Simulation summary

formula  symmetry  case  functional  result
AuAg$_{5}$Te$_{8}$ (gold silver telluride)  I-4, tetragonal  -  DFT (r2SCAN)  computed gap between the highest occupied and lowest unoccupied levels 0.053 eV
Ga$_{2}$In$_{4}$As$_{5}$Sb  P2, monoclinic  Zn substituting for In (Zn$_{In}$), 1 in 8  HLE16  computed gap between the highest occupied and lowest unoccupied levels 0.000 eV
ordered Cd$_{0.75}$Zn$_{0.25}$Se$_{0.5}$Te$_{0.5}$  Amm2, orthorhombic  neutral Te on the Zn site (Te$_{Zn}$), 32-atom cell  DFT-LDA  computed gap between the highest occupied and lowest unoccupied levels 0.000 eV
Bi2Sb4S2Te7  P3m1  Se substituting for Te (site 5 of 7), 1 in 21  PBEsol+D3(BJ)  computed gap between the highest occupied and lowest unoccupied levels 0.170 eV
Ga$_{2}$HgPo$_{4}$  I-42m, tetragonal  Zn substituting for Ga (Zn$_{Ga}$), 1 in 10  DFT (r2SCAN)  computed gap between the highest occupied and lowest unoccupied levels 0.000 eV
Au$_{3}$SnP$_{7}$ (gold tin phosphide)  P2$_{1}$/m, monoclinic  Te substituting for P (Te$_{P}$) (site 3 of 4), 1 in 28  DFT (r2SCAN)  computed gap between the highest occupied and lowest unoccupied levels 0.000 eV
4H-SnS2  P63mc  Er substituting for Sn, 1 in 8  hybrid DFT (HSE06)  computed gap between the highest occupied and lowest unoccupied levels 0.000 eV; largest on-site spin moment 2.994 μ_B
Ni$_{2}$Pd$_{2}$TiZrHfAs$_{4}$  Pm, monoclinic  Sb substituting for As (Sb$_{As}$) (8-fold site), 1 in 16  SCAN+rVV10  computed gap between the highest occupied and lowest unoccupied levels 0.000 eV